InNi₄Y (space group F-43m, No. 216) by PBE → ρ_calc 8.27 g cm⁻³, energy relative to competing phases -38 meV atom⁻¹, cohesive energy (E_coh) 4.64 eV atom⁻¹, D(EF) 0.74 per eV per atom